First-principles data

Formula & Space group & System & Method & Remark & Result \\
\hline
D019 Fe3Ge & P63/mmc & Ni substituting for Fe, 16.7% Ni & WC & - & near-Fermi-level density of states (DOS, window half-width ≈ 0.4 eV) 0.759 states/eV per atom; DOS spin polarization near E_F -27.96 %; cell spin magnetic moment 11.61 μB; maximum site-projected spin moment 2.384 μB \\
Ga7CuTe9 & P1 & far pair & PET-OMat-S (machine-learned potential) & doubtful: the cells may differ in a second way, such as a distortion that only some of them made, so their differences needn't come from the stated change & defect pairing energy (negative when pairing is favourable) -2.108 eV \\
ZnCuMo2O8 & P-1 & - & HSE06 & doubtful: the result may have an error that comes from the set-up or the analysis & E_onset (α = 10 μm⁻¹) 4.068 eV; 589 nm reflectivity 16.89 %; refractive index at 589 nm 2.395; refractive index at 193 nm 2.853; optical extinction coefficient at a wavelength of 193 nm 1.527 \\
BaHfAs2 & R-3m & neutral missing As atom, supercell size: 28 atoms & r2SCAN & - & near-Fermi-level density of states (DOS, window half-width ≈ 0.4 eV) 0.325 states/eV per atom \\